DFT results

magnesium orthoborate [#58]; revPBE+D3; low-frequency dielectric constant: 7.4; vs observed: static permittivity 7.2 (ceramic, at 16 GHz)